DFT results

monoclinic MgO$_4$Sn$_2$Zn in Pm, monoclinic, neutral O vacancy (site 1 of 4), pure-element reservoirs, 32-atom supercell / MACE-MPA-0+D3(BJ) (machine-learned potential) / formation enthalpy: 4.2 eV
tetragonal Pd$_3$Pt$_4$Ru in I4/mmm, tetragonal, neutral interstitial C, pure-element reservoirs, 32-atom supercell / DFT (r2SCAN) / formation enthalpy: 1.1 eV
rhombohedral CCr$_2$Pd$_2$ in R-3m, rhombohedral, (10-11) slab, film thickness 9.6 Å / HSEsol (remark: doubtful) / WF: 4.5 eV
half-Heusler YPdBi in F-43m, neutral Bi vacancy, 24-atom cell, from the pure elements / hybrid DFT (HSE06) (remark: doubtful: it includes the strain energy of another functional's geometry) / formation enthalpy: 4.0 eV
tetragonal AgPdSc in I4mm, tetragonal / vdW-DF-cx / N(E) within ~0.2 eV of E$_F$: 0.614 states/eV per atom / avg. Fermi velocity v$_F$: 4.126 10⁵ m/s
tetragonal Ni$_4$Si in I4/m, tetragonal, (110) slab, film thickness 3.8 Å / hybrid DFT (HSE06) / computed bandgap energy: 0.0 eV
orthorhombic CrMnV$_3$ in Cmcm, orthorhombic, (001) slab, film thickness 4.0 Å / hybrid DFT (HSE06) (remark: doubtful: it includes the strain energy of another functional's geometry) / γ$_{surf}$: 3.3 J/m²
cubic CoCu$_3$Mo$_4$Nb$_4$Ti$_4$ in P-43m, cubic / HISS / N(E) within ~0.4 eV of E$_F$: 0.602 states/eV per atom / spin polarization P close to the Fermi level: 9.98 % / maximum local spin moment: 1.782 μ_B
gupeiite (Fe$_3$Si), Zr on the Fe site (next to 4 Fe and 4 Si), sublattice concentration 1/24 / r2SCAN+rVV10 / N(E) within ~0.4 eV of E$_F$: 0.677 states/eV per atom / spin polarization P close to the Fermi level: -43.68 % / net spin magnetisation per cell: 51.32 μ_B / maximum local spin moment: 2.748 μ_B
MgO$_3$Si post-perovskite in Cmcm, orthorhombic / optB88-vdW / computed maximum gap around the Fermi energy: 5.335 eV / computed E$_{LUMO}$ − E$_{HOMO}$: 5.335 eV [lab value: MgO3Si (enstatite, Pbca): band gap 8.8 eV (300 K, normal-incidence specular reflectance)]
orthorhombic IrSnY in Pnma, orthorhombic, (001) slab, film thickness 4.0 Å / DFT (PBEsol) / γ$_{surf}$: 1.3 J/m²
CaYS2 in P63/mmc, (11-20) surface, 9.7 Å film / DFT (r2SCAN) / γ$_{surf}$: 1.1 J/m²